r2SCAN gives the (201) surface of Ca2Au2Pb (P4/mbm) an electron work function of 3.10 eV. r2SCAN gives the (1 1 2) facet of TiMo3 (Immm, orthorhombic) an electron work function of 4.56 eV. r2SCAN gives the (1 0 1) facet of Hf2TiN2 (C2/m, monoclinic) an electron work function of 2.62 eV. r2SCAN predicts that the (201) surface of Cu4Al (P213) has an electron work function of 4.48 eV.